formula, symmetry, functional, density [g/cm³], mean distance to the nearest neighbour [Å], lattice constant a [Å], lattice constant c [Å], mean distance from the Ga site to its 4 nearest neighbours [Å]
Ca2Ir4GaSi3, P-4m2, DFT (r2SCAN), 9.812, 2.558, 4.127, 9.968, 2.467